Q: What does PET-OMat-S (machine-learned potential) give for the neutral V<sub>C</sub> defect (site 3 of 3) in Ti<sub>2</sub>Ta<sub>3</sub>C<sub>5</sub> (C2/m) (30-atom host supercell, chemical potentials taken from the elemental phases)?
A: The formation enthalpy is 0.66 eV.

Q: What does PBEsol give for the neutral V<sub>N</sub> defect (next to 2 Ge and 1 Si) in ordered Ge<sub>1.5</sub>Si<sub>1.5</sub>N<sub>4</sub> (P-6) (28-atom host supercell, chemical potentials taken from the elemental phases) (remark: doubtful)?
A: The formation enthalpy is 3.23 eV.

Task: estimate the PET-MAD-S 1.6 (machine-learned potential) result for the neutral Sn<sub>Zr</sub> defect in SnZrTe (P4/nmm) (24-atom host supercell, chemical potentials taken from the elemental phases).
Answer: formation enthalpy 2.67 eV

Q: What does PBE give for the neutral V<sub>Ge</sub> defect in diamond-cubic Ge (Fd-3m) (32-atom host supercell, chemical potentials taken from the elemental phases) (remark: doubtful: it includes the strain energy of another functional's geometry)?
A: The formation enthalpy is 1.86 eV.
When Ge (Fd-3m) is measured, the vacancy formation energy is 192.9 kJ/mol.

Q: What does LDA give for the neutral V<sub>Sb</sub> defect (site 4 of 7) in Al<sub>3</sub>Ga<sub>4</sub>Sb<sub>7</sub> (Cm) (42-atom host supercell, chemical potentials taken from the elemental phases) (remark: doubtful)?
A: The formation enthalpy is 3.06 eV.

Q: What does SevenNet-l3i5 (machine-learned potential) give for the neutral Al<sub>Ti</sub> defect in H-phase AlTi<sub>2</sub>N (32-atom host supercell, chemical potentials taken from the elemental phases)?
A: The formation enthalpy is 1.57 eV.

Q: What does MACE-MPA-0+D3(BJ) (machine-learned potential) give for the neutral V<sub>Ga</sub> defect (site 3 of 4) in AlGa<sub>2</sub>N<sub>3</sub> (P3m1) (36-atom host supercell, chemical potentials taken from the elemental phases)?
A: The formation enthalpy is 7.04 eV.

Q: What does MACE-MPA-0 (machine-learned potential) give for a neutral Hf vacancy (8-fold site) in Hf5Ga3 (P63/mcm) (32-atom cell, Ga-rich)?
A: The formation enthalpy is 1.65 eV.